crystal, case, method, remark, spin-resolved specific resistance (spin up) [fΩ m²], spin-down channel area-specific resistance [fΩ m²]
bcc Mo Σ3(110) twist GB with Mn solute, "substitutional at Mo site, 1.19 solute atoms/nm²", LDA + Landauer transport, the same calculation in r2SCAN missed its lab check on pure metals' clean boundaries; the functionals differ widely on the added resistance; what a magnetic solute adds depends strongly on the functional; the functionals differ on the solute's moment; may not be converged, 1.57, 1.53
Ni-decorated Σ9 (221)[1-10] symmetric tilt grain boundary in fcc Rh, "substitutional at Rh site, 2.31 solute atoms/nm²", r2SCAN + Landauer transport, this method missed its lab check on pure metals' clean boundaries; what a magnetic solute adds depends strongly on the functional; the functionals differ on the solute's moment; may not be converged, 0.956, 0.865
(22-45) twin grain boundary in WC-structured TaN, -, PBEsol + Landauer transport, "the same calculation in r2SCAN missed its lab check on pure metals' clean boundaries; a lower structure may exist; sensitive to the cell, as the crystal has few channels; its magnetic state is unsure", 120, 120
Co at the Σ5 CSL twist boundary on the (001) plane of fcc Ir, "substitutional at Ir site, 2.71 solute atoms/nm²", r2SCAN + Landauer transport, this method missed its lab check on pure metals' clean boundaries; the functionals differ widely on the added resistance; what a magnetic solute adds depends strongly on the functional; the functionals differ on the solute's moment; may not be converged, 1.57, 1.27
Co substituting for Ni at the Σ5 (210)[001] symmetric tilt grain boundary in CsCl-type NiAl, 5.45 solute atoms per nm², PBEsol + Landauer transport, the same calculation in r2SCAN missed its lab check on pure metals' clean boundaries; the solute hardly binds there; the solute's site lies off the boundary plane; what a magnetic solute adds depends strongly on the functional; the functionals differ on the solute's moment; may not be converged; its magnetic state is unsure, 1.97, 2.11